Simulation summary

| crystal | space group | system | method | remark | result |
|---|---|---|---|---|---|
| AlCuTi2 | Pmmm | neutral point defect V_Cu, 32 atoms/cell | DFT (PBE) | - | density of states within about 0.4 eV of the Fermi level 1.040 states/eV per atom |
| Ni3CoSi8 | Pm-3m | neutral point defect Co_i, 24 atoms/cell | r2SCAN meta-GGA | - | density of states within about 0.4 eV of the Fermi level 0.170 states/eV per atom |
| ordered Ge0.875Si0.125 | R3 | - | GFN1-xTB (tight binding) | - | density of states within about 0.4 eV of the Fermi level 0.195 states/eV per atom |
| MgAlB4 | Immm | neutral B vacancy, 24-atom cell | r2SCAN meta-GGA | - | density of states within about 0.4 eV of the Fermi level 0.143 states/eV per atom |
| ordered Zr0.5Ti0.5N | R-3m | neutral point defect V_Ti, 32 atoms/cell | DFT (PBEsol) | - | density of states within about 0.4 eV of the Fermi level 0.318 states/eV per atom |
| YNi2B2C | I4/mmm | La substituting for Y, 1 in 5 | DFT (PBE) | - | density of states within about 0.4 eV of the Fermi level 0.386 states/eV per atom |
| TlNi2S2 | I4/mmm | point defect Cl_S, site fraction 1/10 | DFT (PBEsol) | - | density of states within about 0.4 eV of the Fermi level 0.663 states/eV per atom |
| Ti4Zr3N7 | C2/m | neutral point defect V_N (site 4 of 4), 42 atoms/cell | DFT (PBEsol) | - | density of states within about 0.4 eV of the Fermi level 0.405 states/eV per atom |
| Ni2P | P31m | - | r2SCAN meta-GGA | - | density of states within about 0.4 eV of the Fermi level 0.522 states/eV per atom |
| rock-salt ZrN | - | - | DFT (PBE) | - | density of states within about 0.4 eV of the Fermi level 0.333 states/eV per atom |
| WTiSe2Te2 | P-6m2 | neutral W-on-Ti antisite, 24-atom cell | DFT-LDA | - | density of states within about 0.4 eV of the Fermi level 0.486 states/eV per atom |
| Mo3Mg2O8 | P63mc | - | DFT (PBEsol) | doubtful: the cell's symmetry or starting geometry may have kept it from a lower structure | density of states within about 0.4 eV of the Fermi level 0.074 states/eV per atom |
| WNbS4 | - | sheet | r2SCAN meta-GGA | - | density of states within about 0.4 eV of the Fermi level 0.402 states/eV per atom |
| Co3Ti3GeSi2 | P-6 | - | DFT (PBE) | - | density of states within about 0.4 eV of the Fermi level 0.788 states/eV per atom |
| TaNbAl6 | Cmmm | Zr substituting for Nb, under -0.75% of biaxial strain in the (010) plane ({001} on the underlying tetragonal axes), 1 in 4 | DFT (PBEsol) | - | density of states within about 0.4 eV of the Fermi level 0.195 states/eV per atom |
| ordered Ta0.5Nb0.5C | R-3m | vanadium at the niobium position, site fraction 1/7 | rev-vdW-DF2 | - | density of states within about 0.4 eV of the Fermi level 0.340 states/eV per atom |
| Al5Ni2 | C2/m | neutral point defect V_Al (next to 10 Al and 2 Ni), 28 atoms/cell | optB88-vdW | - | density of states within about 0.4 eV of the Fermi level 0.365 states/eV per atom |
| NiCoFe2 | Pmma | - | MS2 | - | density of states within about 0.4 eV of the Fermi level 0.793 states/eV per atom; spin polarisation near the Fermi level -47.68 %; largest spin moment on one atom 2.719 μB |
| AlPt2Mg3 | Fd-3m | neutral point defect V_Mg, 24 atoms/cell | DFT (PBEsol) | - | density of states within about 0.4 eV of the Fermi level 0.379 states/eV per atom |
| GaAg2 | P-62m | point defect Sn_Ga (site 1 of 2), site fraction 1/9 | DFT-LDA | - | density of states within about 0.4 eV of the Fermi level 0.304 states/eV per atom |
| Sn4As3 | R-3m | neutral point defect V_As (site 1 of 2), 28 atoms/cell | DFT (PBEsol) | - | density of states within about 0.4 eV of the Fermi level 0.380 states/eV per atom |
| TiPBr | Pmmn | point defect Nb_Ti, site fraction 1/8 | PBE+D3(BJ) | doubtful: the average over energy may be far from the value at the Fermi level itself, and can even change the other way | density of states within about 0.4 eV of the Fermi level 0.285 states/eV per atom |
| SnIn2Ag9 | P-3m1 | - | DFT (PBE) | - | density of states within about 0.4 eV of the Fermi level 0.290 states/eV per atom |
| Nb4Ta2C3N3 | P3m1 | - | DFT (PBEsol) | - | density of states within about 0.4 eV of the Fermi level 0.392 states/eV per atom |
| MgSiTe3 | R3m | Bi substituting for Si, 1 in 7 | r2SCAN meta-GGA | - | density of states within about 0.4 eV of the Fermi level 0.530 states/eV per atom |
| CuAl2 | P-3m1 | point defect Sn_Al, site fraction 1/18 | DFT (PBEsol) | - | density of states within about 0.4 eV of the Fermi level 0.263 states/eV per atom |
| PdAs2 | Pa-3 | - | TPSS | - | density of states within about 0.4 eV of the Fermi level 0.260 states/eV per atom |
| Hf5C2N3 | C2/m | point defect S_N (site 2 of 2), site fraction 1/9 | DFT (PBE) | - | density of states within about 0.4 eV of the Fermi level 0.245 states/eV per atom |
| NaCuAs | P63/mmc | neutral Cu-on-Na antisite, 24-atom cell | DFT (PBE) | - | density of states within about 0.4 eV of the Fermi level 0.535 states/eV per atom |
| hcp Tl | - | - | r2SCAN meta-GGA | - | density of states within about 0.4 eV of the Fermi level 0.413 states/eV per atom |
| Hf3CN2 | P-3m1 | - | DFT (PBEsol) | - | density of states within about 0.4 eV of the Fermi level 0.259 states/eV per atom; shear modulus (Hill average) 192.1 GPa; Young's modulus (Hill average) 468.2 GPa; elastic constant C11 523.7 GPa; elastic constant C12 144.4 GPa; elastic constant C13 166.6 GPa |
| L12 Co3Nb | - | - | DFT (PBE) | - | density of states within about 0.4 eV of the Fermi level 1.039 states/eV per atom |